Simulation summary

At the HSE level, MgSc2Hf(110) (space group P4/mmm, No. 123) (4.5 Å film) (remark: doubtful: it includes the strain energy of another functional's geometry) shows a surface energy of 1.2 J/m².

According to r²SCAN, a neutral F interstitial in BeCu2GeTe4 (space group I-4) (40-atom cell) has a largest shift of a host atom of 1.024 Å.

According to DFT-LDA, NiZnAl4(110) (space group I4_1/amd, No. 141) (4.1 Å film) has a work function of 4.4 eV.

At the DFT-LDA level, MgScAu4Al2 (space group R-3m) shows a density of states within about 0.4 eV of the Fermi level of 0.395 states/eV per atom.

According to r²SCAN, a neutral aluminum-on-niobium antisite defect (Al_Nb) in Nb2Cr3Al (space group R-3m, No. 166) (24-atom cell, from the pure elements) has a formation energy of 0.8 eV.

At the r²SCAN level, a neutral tin-on-selenium antisite defect (Sn_Se) (site 1 of 3) in Cd4SnSe5 (space group C2/m, No. 12) (30-atom cell) shows a mean outward shift of the defect site's first shell of neighbours of 0.024 Å and a largest shift of a host atom of 0.232 Å.

At the HSEsol level, Ti2VC(11-20) (space group P6_3/mmc, No. 194) (4.4 Å film) shows a density of states within about 0.2 eV of the Fermi level of 0.355 states/eV per atom.

At the HSE level, the (001) surface of BaTiO3 (space group C2/m) (12.1 Å film) shows a computed band gap of 5.1 eV. In the lab, bulk BaTiO3 (tetragonal, P4mm) shows a band gap of 3.3 eV.

At the GGA-PBEsol level, Al substituting for V in scheelite-type ScVO4 (space group I41/a) (1 in 8) shows a net spin moment of the cell of 2 μB and a largest spin moment on one atom of 0.256 μB.

According to HISS, the neutral boron interstitial (B_i) in Sr2RuRhSi2 (space group P-4m2, No. 115) (24-atom cell) has a density of states within about 0.4 eV of the Fermi level of 0.296 states/eV per atom.

According to HSE, Mg2Sc2MnS6(110) (space group C2/m, No. 12) (5.2 Å film) has an electron affinity of 3.5 eV.

According to HSE, InGaBSb3(100) (space group Imm2, No. 44) (4.1 Å film) has an ionization potential of 4.6 eV.

At the GGA-PBEsol level, the neutral hafnium vacancy (V_Hf) (next to 2 S and 4 Se) in a sheet of HfSSe (36-atom cell) shows an electron affinity of 5.2 eV.

According to GAM, Sr3Cu2O5(010) (space group Immm, No. 71) (5.9 Å film) has an ionization potential of 3.5 eV.

According to optB88-vdW, Al2Se3 (space group Cmc2_1, No. 36) has a mean electron effective mass of 0.20 electron masses.

According to HSE, Al2SiS(110) (space group I-42d, No. 122) (7.8 Å film) has a computed smallest direct gap of 1.391 eV.